DFT results

Formula & Symmetry & Method & L* (CIELAB colour) & Colour parameter a* & CIE 1976 b* coordinate & CIELAB chroma C* \\
\hline
Y$_{2}$Pd$_{5}$Sn$_{2}$ & P4/mmm, No. 123 & r2SCAN & 78 & 6 & 5 & 8 \\